Simulation summary

r2SCAN gives AgGa3Sr2 in Pmm2, #25 an atomic volume of 25.9 Å³/atom. HSE06 predicts that CaCuHoSe3 in Cmcm, #63 (remark: 4f levels left out) has a theoretical VBM–CBM gap of 1.82 eV. r2SCAN gives FeMn2Si in F-43m, #216 a 3d-projected local density of states at the Fermi level per eV per manganese atom of 0.49, a 3d-projected local density of states at the Fermi level per eV per iron atom of 0.45 and a 3p-projected local density of states at the Fermi level per eV per silicon atom of 0.063. r2SCAN gives Pd2PuSi2 in I4/mmm, #139 a highest spin moment in any atom-centred sphere of 4.90 Bohr magnetons. r2SCAN gives V12MoRu3 in P4/mmm a real permittivity ε′ at 633 nm of -1.8 and an imaginary part of the relative permittivity at 633 nm of 35. r2SCAN predicts that MoPd4Pt4 in I4/mmm has a 4d-projected local density of states at the Fermi level per eV per molybdenum atom of 1.03, a 4d-projected local density of states at the Fermi level per eV per palladium atom of 0.98 and a 5d-projected local density of states at the Fermi level per eV per platinum atom of 0.95. r2SCAN+rVV10 shifted to the HSE06 gap gives C14H8F16I2N2 in P-1, #2 an optical absorption edge at 1 μm⁻¹ (direct transitions only) of 5.56 eV, a theoretical E_onset − Eg of 0.08 eV, an optical absorption edge at 10 μm⁻¹ (direct transitions only) of 6.33 eV, a direct-transition absorption coefficient α(589 nm) of 0.00 per μm and an ideal solar cell efficiency η (thickness L = 0.5 μm, direct absorption) of 0.0 %. r2SCAN predicts that Ge2LaTaTi in I-4m2, #119 has a La 5d orbital occupancy per atom of 2.2, an EF-referenced center of mass of the occupied La 5d partial DOS of -2.37 eV, a La 4f orbital occupancy per atom of 0.2, an EF-referenced center of mass of the occupied La 4f partial DOS of -1.51 eV, a Ti 3d orbital occupancy per atom of 2.8 and an EF-referenced center of mass of the occupied Ti 3d partial DOS of -1.22 eV. r2SCAN predicts that RuSiV2 in Ama2, #40 has a bare Drude plasma energy of 4.46 eV, an energy of the lowest plasmon mode of 21.51 eV, an absorptance averaged over the solar spectrum in the opaque limit of 38 %, a visible light transmittance of a 10 nm film of 14 %, a width of the photon-energy range with hyperbolic dispersion of 0.00 eV and an average imaginary part of the interband relative permittivity (800–2500 nm) of 43. r2SCAN predicts that Ir4MgSc5 in P4/mmm, #123 has a 3d-projected local density of states at the Fermi level per eV per scandium atom of 0.29 and a 5d-projected local density of states at the Fermi level per eV per iridium atom of 0.35. r2SCAN gives As4CaCu6K2O18 in C2, #5 a magnetic moment of 0.00 Bohr magnetons per atom. r2SCAN+U predicts that Ruddlesden-Popper Fe2O6Sr3 in I4/mmm, #139 has a bulk modulus K of 122 GPa. r2SCAN+rVV10 gives Br6HfSn in P-31c, #163 a theoretical minimum direct energy gap of 2.85 eV and a theoretical band gap in the presence of spin-orbit coupling of 2.72 eV. r2SCAN gives AlSnZr6 in P4/mmm, #123 a 4d-projected local density of states at the Fermi level per eV per zirconium atom of 0.85, a 3p-projected local density of states at the Fermi level per eV per aluminum atom of 0.31, a 5s-projected local density of states at the Fermi level per eV per tin atom of 0.010 and a 5p-projected local density of states at the Fermi level per eV per tin atom of 0.37. r2SCAN predicts that In6Ir5 in Immm, #71 has a real permittivity ε′ at 633 nm of -4.3 and an imaginary part of the relative permittivity at 633 nm of 15. HSE06 gives Fr3LaO6Sb2 in P-3m1, #164 a theoretical minimum direct energy gap of 4.06 eV, a theoretical band gap in the presence of spin-orbit coupling of 3.98 eV and a theoretical minimum vertical band gap in the presence of SOC of 4.01 eV. r2SCAN predicts that ordered CaNi2As1.5P0.5 in P-4m2, #115 has an ε2^inter(3 eV) of 7.6 and an ε2^inter(5 eV) of 9.0. r2SCAN predicts that Co2Ga3Y in P6/mmm, #191 has a real permittivity ε′ at 633 nm of -2.6 and an imaginary part of the relative permittivity at 633 nm of 18. r2SCAN gives As2MnRh in Pmc2_1, #26 an elastic stiffness C44 of 83.3 GPa, an elastic stiffness C55 of 81.8 GPa and an elastic stiffness C66 of 44.0 GPa. r2SCAN predicts that ordered Rb0.5K0.5ReO4 in C2/m, #12 has an E_hull of 42 meV/atom, a crystal binding energy relative to isolated atoms of 5.29 eV/atom, a density ρ of 4.65 g/cm3 and a SOC-corrected formation energy of -1.999 eV/atom. r2SCAN+rVV10 gives MnS4Sn in P2/m, #10 an effective hole mass along the crystallographic c axis of 0.40 mₑ and a hole eff. mass (b direction) of 2.4 mₑ. r2SCAN+rVV10 gives BiCaMg in I4/mmm, #139 a minimum Mg–Bi interatomic distance of 3.15 Å and a minimum Ca–Bi interatomic distance of 3.24 Å. r2SCAN predicts that Co3Ga2Ti in P4/mmm, #123 has a minimum Co–Ga interatomic distance of 2.50 Å and a minimum Ti–Co interatomic distance of 2.52 Å. r2SCAN+U gives CdF6HgNi in P-31c, #163 a ΔE to next VB (same spin) of 0.00 eV.